{"formula": "the aqueous oxidation of the Si-Si bond of Si(SiH3)(OH)2-SiH3 (a cluster model of silicon) by H2O2", "case": "6 further explicit waters, etchant at 1 mol/L, multistep oxidation", "xc": "ωB97M-V/SMD//B3LYP-D4", "remark": "this method missed its lab check; in ωB97M-V/SMD it lies below a neighboring minimum, so is no barrier from that side", "ΔG_TS1 referenced to the separate reactants (Si–O bond making and H transfer, T = 25 °C) [kJ mol⁻¹]": 65.0}
{"formula": "aqueous cleavage of the Si-H bond of Si-H at a corner of a ten-atom cage cut from silicon and capped with H, as on a (111) face (a cluster model of silicon) by water (helped by H3PO4)", "case": "explicit solvation by 3 further H2O, 1 mol dm⁻³ etchant, by an associative mechanism", "xc": "r2SCAN-D4/SMD//B3LYP-D4", "remark": "this method missed its lab check; in ωB97M-V/SMD it lies below a neighboring minimum, so is no barrier from that side", "ΔG_TS1 referenced to the separate reactants (Si–O bond making and H transfer, T = 25 °C) [kJ mol⁻¹]": 130.7}
{"formula": "aqueous Si-Br scission on post-halogen-etch Si (Si(SiH3)3-Br cluster) with F⁻ as the attacking species", "case": "explicit solvation by 2 further H2O, 1 mol dm⁻³ etchant, by an associative mechanism", "xc": "LC-ωPBE-D3(BJ)/SMD//B3LYP-D4", "remark": "this method missed its lab check; no saddle was found, so a constrained structure stands in for it; in ωB97M-V/SMD it lies below a neighboring minimum, so is no barrier from that side", "ΔG‡(TS1) vs. separated reactants (Si–F formation, 25 °C) [kJ mol⁻¹]": 28.5}
{"formula": "GeF3-NH2 + H2O2 reaction (aq, Ge–N cleavage, O–O retained, cluster model of oxidized Ge nitride surface)", "case": "explicit solvation by 3 further H2O, 1 mol dm⁻³ etchant, by an associative mechanism", "xc": "ωB97M-V/SMD//B3LYP-D4", "remark": "this method missed its lab check; no saddle was found, so a constrained structure stands in for it", "ΔG‡(TS1) vs. separated reactants (Ge–O formation, 25 °C) [kJ mol⁻¹]": 32.4}
{"formula": "H3PO4-assisted Si-N hydrolysis step in aqueous etching of SiCN (modeled by the SiF3-NHCH3 cluster)", "case": "explicit solvation by 3 further H2O, 1 mol dm⁻³ etchant, by an associative mechanism", "xc": "ωB97M-V/SMD//B3LYP-D4", "remark": "this method missed its lab check; no saddle was found, so a constrained structure stands in for it; in ωB97M-V/SMD it lies below a neighboring minimum, so is no barrier from that side", "ΔG‡(TS1) vs. separated reactants (Si–O formation, 25 °C) [kJ mol⁻¹]": 28.1}
{"formula": "the aqueous cleavage of the Si-O bond of SiF3-OSiH3 (a cluster model of SiO2) by H2SO4", "case": "3 further explicit waters, etchant at 1 mol/L, its parts already together, associative path", "xc": "r2SCAN-D4/SMD//B3LYP-D4", "remark": "this method missed its lab check", "ΔG‡(TS1) vs. separated reactants (Si–O formation, 25 °C) [kJ mol⁻¹]": 40.7, "Gibbs energy change from the separated reactants to the first intermediate (adduct) at 25 °C [kJ mol⁻¹]": 33.5}
{"formula": "aqueous cleavage of the Ge-O bond of GeH(GeH3)2-OH (a cluster model of germanium) by acid hydrolysis with H3O⁺", "case": "explicit solvation by 3 further H2O, 1 mol dm⁻³ etchant, by an associative mechanism", "xc": "PBE0-D3(BJ)/SMD//B3LYP-D4", "remark": "this method missed its lab check; no saddle was found, so a constrained structure stands in for it", "ΔG‡(TS1) vs. separated reactants (Ge–O formation, 25 °C) [kJ mol⁻¹]": 23.0, "ΔG(isolated reactants → transition state 2) for cleavage of the Ge–O bond at 25 °C [kJ mol⁻¹]": 26.2}
{"formula": "aqueous cleavage of the Ge-Ge bond of GeH2-Ge on an edge of a ten-atom cage cut from germanium and capped with H, as on a (100) face (a cluster model of germanium) by F⁻", "case": "3 extra explicit H2O, [etchant] = 1 M, direct route, no adduct", "xc": "r2SCAN-D4/SMD//B3LYP-D4", "remark": "this method missed its lab check; no saddle was found, so a constrained structure stands in for it", "relative Gibbs free energy of TS1 (Ge-F bond making, Ge-Ge bond breaking, 25 °C, separated reactants = 0) [kJ mol⁻¹]": 136.4, "ΔG‡(TS2) with respect to the separated reactants for Ge–O bond formation at 25 °C [kJ mol⁻¹]": 139.3}
{"formula": "breaking of the In-O bond in a cluster model of In2O3, InCl2(H2O)-OIn(OH)2(H2O), by HF with H3O⁺ participation in the aqueous phase", "case": "extra explicit H2O: 3, etchant: 1 mol/L, preassociated, pathway: metal binds incoming ligand first", "xc": "ωB97M-V/SMD//B3LYP-D4", "remark": "this method missed its lab check; includes the metal's uptake of water; the metal may hold too few waters; forms with a further bridge, which can be much lower, were left out", "ΔG‡(TS1) vs. separated reactants (In–F formation, 25 °C) [kJ mol⁻¹]": -101.9, "relative free energy of the pre-cleavage intermediate carrying a new non-aqua ligand on the metal (25 °C, sum of isolated reactants set to zero) [kJ mol⁻¹]": -135.8, "ΔG(isolated reactants → transition state 2) for cleavage of the In–O bond at 25 °C [kJ mol⁻¹]": -89.7, "Gibbs free energy of the product complex relative to the separated reactants at 25 °C [kJ mol⁻¹]": -111.1}
{"formula": "the aqueous oxidation of the Si-Si bond of Si(OH)3-SiH2F (a cluster model of silicon) by peracetic acid", "case": "3 further explicit waters, etchant at 1 mol/L, multistep oxidation", "xc": "r2SCAN-D4/SMD//B3LYP-D4", "remark": "this method missed its lab check; in ωB97M-V/SMD it lies below a neighboring minimum, so is no barrier from that side", "ΔG_TS1 referenced to the separate reactants (Si–O bond making and H transfer, T = 25 °C) [kJ mol⁻¹]": 16.5}
{"formula": "the aqueous oxidation of the Ge-Si bond of Ge(GeH3)(SiH3)(OH)-SiH3 (a cluster model of SiGe) by peracetic acid", "case": "3 further explicit waters, etchant at 1 mol/L, multistep oxidation", "xc": "PBE0-D3(BJ)/SMD//B3LYP-D4", "remark": "this method missed its lab check; the vibrations don't confirm a saddle", "ΔG‡(TS1) vs. separated reactants (Si–O formation, 25 °C) [kJ mol⁻¹]": 72.0}
{"formula": "scission of the boron–oxygen bond of BF2-OSi(OH)3, a cluster model of borosilicate glass, by OH⁻ accompanied by N(CH3)4⁺ in water", "case": "3 more waters included explicitly, 1 mol dm⁻³ etchant with its components already associated, proceeds associatively", "xc": "LC-ωPBE-D3(BJ)/SMD//B3LYP-D4", "remark": "this method missed its lab check; no saddle was found, so a constrained structure stands in for it; in ωB97M-V/SMD it lies below a neighboring minimum, so is no barrier from that side", "relative Gibbs free energy of TS1 (B-O bond forming and 2 H transfers, 25 °C, separated reactants set to zero) [kJ mol⁻¹]": -24.1}